Calculated properties

Task: estimate the r2SCAN+rVV10 result for ZrO2 in the monoclinic P21/c phase with cation-site fractions of 6.25% La and 6.25% Al and a compensating O-site vacancy fraction of 3.12% (cell and ions relaxed to zero stress, single Zr28La2Al2O62 SQS cell).
Answer: Bader charge of La (average) 2.14 e, Bader charge of Zr (average) 2.67 e, Bader charge of Al (average) 2.59 e and Bader charge of O (average) -1.36 e

Q: What does r2SCAN+rVV10 give for layer-doped t-ZrO2 (P42/nmc, La cation fraction 6.25%, adjacent cation planes parallel to the polar phase's ac plane filled in succession, charge compensated by vacancies on 1.56% of the O sublattice) (Zr30La2O63 supercell, zero stress)?
A: The Bader charge of La (average) is 2.15 e, the Bader charge of Zr (average) is 2.69 e and the Bader charge of O (average) is -1.35 e.

Task: estimate the r2SCAN+rVV10 result for non-polar orthorhombic (Pbcn) Hf0.5Zr0.5O2 with La on 6.25% of the cation sites and F on 3.12% of the anion sites (stress-free, one quasi-random Hf15Zr15La2O62F2 cell).
Answer: Bader charge of La (average) 2.20 e, Bader charge of Hf (average) 2.73 e, Bader charge of Zr (average) 2.70 e, Bader charge of O (average) -1.36 e and Bader charge of F (average) -0.82 e

Q: What does r2SCAN+rVV10 give for tetragonal (P42/nmc) Hf0.5Zr0.5O2 with La on 12.5% of the cation sites and Nb on 12.5% of the cation sites (stress-free, one quasi-random Hf12Zr12La4Nb4O64 cell)?
A: The Bader charge of La (average) is 2.16 e, the Bader charge of Hf (average) is 2.74 e, the Bader charge of Zr (average) is 2.69 e, the Bader charge of Nb (average) is 2.83 e and the Bader charge of O (average) is -1.33 e.